First-principles data

Within HSE, oxygen vacancy near the a-La₂O₃/a-SiO₂ interface (2.4 Å into the amorphous La2O3 from interface 1, at a site bonded to 3 La) (remark: one site in one model; the glass itself may hold the carrier; a lower electronic state wasn't relaxed; not converged with the cell's size; a broken-symmetry spin state; this method missed its lab check) is found to have an ε(-1/-2) − E_VBM, a-La₂O₃ of 4.66 eV, a conduction band minimum of amorphous La₂O₃ minus the (-1/-2) charge transition level of 0.06 eV, an ε(-1/-2) − E_VBM, a-SiO₂ of 6.75 eV and a conduction band minimum of amorphous SiO₂ minus the (-1/-2) charge transition level of 0.72 eV.